- single W adatom on Al(111) with Si in a quarter of its top layer: r²SCAN+rVV10 (remark: the adatom is metastable, as it's lower once it enters or rearranges the surface; the added element's arrangement is assumed) energy change on exchange with a surface atom -2.192 eV
- single Co adatom on Cu(100) with Pd in a quarter of its top layer: r²SCAN+rVV10 (remark: the added element's arrangement is assumed) energy change on exchange with a surface atom -0.180 eV
- a single W adatom on Ti(0001) under 1.5% of biaxial tension: PBEsol (remark: functionals disagree on its spin) energy change on exchange with a surface atom -1.463 eV